Calculated properties

Task: estimate the r2SCAN with HSE06 band edges result for Mo at the vanadium position in monoclinic BiMgVO$_5$ (P2$_1$/c, no. 14) (remark: further charges may be stable).
Answer: trap level E$_t$ − E$_v$ (0/1+) 3.19 eV and trap depth E$_c$ − E$_t$ (0/1+) 1.20 eV

Task: estimate the HSE06 result for a Ba monovacancy in orthorhombic BaYCuTe$_3$ (Cmcm, no. 63).
Answer: trap level E$_t$ − E$_v$ (1-/0) 0.02 eV, trap depth E$_c$ − E$_t$ (1-/0) 1.14 eV, trap level E$_t$ − E$_v$ (2-/1-) 0.09 eV and trap depth E$_c$ − E$_t$ (2-/1-) 1.07 eV

Q: What does DD-RSH-CAM give for an O monovacancy in cubic Li$_2$Mg$_2$P$_3$O$_9$N (P2$_1$3, no. 198) (12b position, fractional coordinates 0.01, 0.89, 0.21) (remark: further charges may be stable)?
A: The trap level E$_t$ − E$_v$ (0/2+) is 4.68 eV, the trap depth E$_c$ − E$_t$ (0/2+) is 5.47 eV, the trap level E$_t$ − E$_v$ (1-/0) is 8.04 eV, the trap depth E$_c$ − E$_t$ (1-/0) is 2.11 eV, the trap level E$_t$ − E$_v$ (2-/1-) is 8.63 eV and the trap depth E$_c$ − E$_t$ (2-/1-) is 1.52 eV.

Task: estimate the r2SCAN+rVV10 with HSE06 band edges result for F at the Te position in orthorhombic Ag$_2$GeTe$_2$S (Cmc2$_1$, no. 36).
Answer: trap level E$_t$ − E$_v$ (1-/1+) 0.29 eV and trap depth E$_c$ − E$_t$ (1-/1+) 0.39 eV

Q: What does HSE06 give for Zr at the La position in tetragonal lanthanum orthoniobate (I4$_1$/a, no. 88) (remark: further charges may be stable)?
A: The trap level E$_t$ − E$_v$ (0/1+) is 4.73 eV and the trap depth E$_c$ − E$_t$ (0/1+) is 1.05 eV.

Q: What does DD-RSH-CAM give for Fe at the Cu position in hexagonal La$_3$CuGeS$_7$ (P6$_3$, no. 173) (remark: further charges may be stable)?
A: The trap level E$_t$ − E$_v$ (1+/2+) is 0.52 eV and the trap depth E$_c$ − E$_t$ (1+/2+) is 2.53 eV.

Task: estimate the DD-RSH-CAM result for C at the P position in rhombohedral ZnAlPSe (R3m, no. 160).
Answer: trap level E$_t$ − E$_v$ (1-/0) 0.09 eV and trap depth E$_c$ − E$_t$ (1-/0) 3.12 eV

Q: What does HSE06 give for Al at the Zn position in orthorhombic LaZn$_3$As$_3$ (Pnma, no. 62) (Wyckoff position 4c at (0.05, 0.25, 0.77)) (remark: further charges may be stable)?
A: The trap level E$_t$ − E$_v$ (0/1+) is 0.44 eV and the trap depth E$_c$ − E$_t$ (0/1+) is 0.00 eV.

Task: estimate the DD-RSH-CAM result for Zn at the Li position in beta-lithium orthophosphate (4b position, fractional coordinates 0.25, 0.33, 0.5).
Answer: trap level E$_t$ − E$_v$ (1-/1+) 8.34 eV and trap depth E$_c$ − E$_t$ (1-/1+) 2.59 eV

Task: estimate the r2SCAN+rVV10 with HSE06 band edges result for a Te monovacancy in rhombohedral BiSb$_3$Te$_6$ (R-3m, no. 166) (Wyckoff site 18h, x = 0.16, y = 0.84, z = 0.12) (remark: further charges may be stable).
Answer: trap level E$_t$ − E$_v$ (2-/2+) 0.15 eV and trap depth E$_c$ − E$_t$ (2-/2+) 0.37 eV

Q: What does r2SCAN+rVV10 with HSE06 band edges give for Sn at the Sb position in rhombohedral Sb$_2$Te$_2$S (R-3m, no. 166)?
A: The trap level E$_t$ − E$_v$ (1-/0) is 0.00 eV and the trap depth E$_c$ − E$_t$ (1-/0) is 0.46 eV.

Task: estimate the HSE06 result for an As-on-Se antisite in monoclinic diarsenic triselenide (crystallographic site 4e, x/a = 0.13, y/b = 0.62, z/c = 0.6) (remark: further charges may be stable).
Answer: trap level E$_t$ − E$_v$ (0/1+) 0.92 eV, trap depth E$_c$ − E$_t$ (0/1+) 1.16 eV, trap level E$_t$ − E$_v$ (1-/0) 1.07 eV and trap depth E$_c$ − E$_t$ (1-/0) 1.00 eV

Q: What does HSE06 give for Mg on Hf's site in Mg2HfO4 (C2/m) (remark: further charges may be stable)?
A: The trap level E$_t$ − E$_v$ (2-/0) is 1.36 eV and the trap depth E$_c$ − E$_t$ (2-/0) is 4.12 eV.

Task: estimate the HSE06 result for a Nb self-interstitial in ferroelectric lithium metaniobate (remark: further charges may be stable).
Answer: trap level E$_t$ − E$_v$ (4+/5+) 3.58 eV, trap depth E$_c$ − E$_t$ (4+/5+) 1.54 eV, trap level E$_t$ − E$_v$ (3+/4+) 3.74 eV, trap depth E$_c$ − E$_t$ (3+/4+) 1.39 eV, trap level E$_t$ − E$_v$ (1+/3+) 4.24 eV and trap depth E$_c$ − E$_t$ (1+/3+) 0.89 eV

Q: What does HSE06 give for a Pr monovacancy in tetragonal praseodymium oxytelluride (I4/mmm, no. 139) (remark: 4f levels left out)?
A: The trap level E$_t$ − E$_v$ (3-/2-) is 0.55 eV and the trap depth E$_c$ − E$_t$ (3-/2-) is 1.81 eV.

Task: estimate the HSE06 result for Mg at the Cu position in hexagonal CaCuP (P6$_3$/mmc, no. 194).
Answer: trap level E$_t$ − E$_v$ (0/1+) 0.38 eV and trap depth E$_c$ − E$_t$ (0/1+) 0.04 eV

Q: What does DD-RSH-CAM give for Co at the W position in rhombohedral La$_6$WO$_{12}$ (R-3, no. 148)?
A: The trap level E$_t$ − E$_v$ (1+/2+) is 1.52 eV, the trap depth E$_c$ − E$_t$ (1+/2+) is 4.16 eV, the trap level E$_t$ − E$_v$ (3-/1+) is 1.84 eV, the trap depth E$_c$ − E$_t$ (3-/1+) is 3.84 eV, the trap level E$_t$ − E$_v$ (4-/3-) is 3.27 eV and the trap depth E$_c$ − E$_t$ (4-/3-) is 2.41 eV.

Task: estimate the r2SCAN with HSE06 band edges result for an Al-on-S antisite in chalcopyrite copper aluminium disulphide.
Answer: trap level E$_t$ − E$_v$ (1+/2+) 0.55 eV, trap depth E$_c$ − E$_t$ (1+/2+) 2.61 eV, trap level E$_t$ − E$_v$ (0/1+) 1.49 eV, trap depth E$_c$ − E$_t$ (0/1+) 1.67 eV, trap level E$_t$ − E$_v$ (1-/0) 2.36 eV and trap depth E$_c$ − E$_t$ (1-/0) 0.80 eV

Task: estimate the r2SCAN with HSE06 band edges result for Nb at the Hf position in orthorhombic CuInHfS$_4$ (Imma, no. 74).
Answer: trap level E$_t$ − E$_v$ (0/1+) 0.88 eV, trap depth E$_c$ − E$_t$ (0/1+) 0.41 eV, trap level E$_t$ − E$_v$ (1-/0) 1.25 eV and trap depth E$_c$ − E$_t$ (1-/0) 0.04 eV

Q: What does HSE06 give for interstitial Y in YAuS2 (R-3m)?
A: The trap level E$_t$ − E$_v$ (1+/3+) is 0.97 eV and the trap depth E$_c$ − E$_t$ (1+/3+) is 1.79 eV.

Task: estimate the r2SCAN with HSE06 band edges result for Ni on Mg's site in Bi2Mg4O9 (P-3c1) (site 4d at 1/3 2/3 0.02).
Answer: trap level E$_t$ − E$_v$ (1+/2+) 1.41 eV, trap depth E$_c$ − E$_t$ (1+/2+) 1.44 eV, trap level E$_t$ − E$_v$ (0/1+) 1.75 eV and trap depth E$_c$ − E$_t$ (0/1+) 1.10 eV

Task: estimate the r2SCAN with HSE06 band edges result for C at the O position in lithiowodginite (LiTa$_3$O$_8$) (8f lattice site located at 0.12, 0.32, 0.08).
Answer: trap level E$_t$ − E$_v$ (2+/4+) 2.68 eV, trap depth E$_c$ − E$_t$ (2+/4+) 2.26 eV, trap level E$_t$ − E$_v$ (1+/2+) 3.06 eV and trap depth E$_c$ − E$_t$ (1+/2+) 1.88 eV

Task: estimate the PBE0 result for C at the O position next to Li at the Ga position in monoclinic gallium sesquioxide (remark: C_O–Li_Ga(+4) has rearranged away from the named sites).
Answer: trap level E$_t$ − E$_v$ (2+/4+) 3.14 eV

Q: What does r2SCAN with HSE06 band edges give for S vacancy in HfOS (P213) (remark: further charges may be stable)?
A: The trap level E$_t$ − E$_v$ (1+/2+) is 2.27 eV, the trap depth E$_c$ − E$_t$ (1+/2+) is 1.74 eV, the trap level E$_t$ − E$_v$ (0/1+) is 2.68 eV and the trap depth E$_c$ − E$_t$ (0/1+) is 1.33 eV.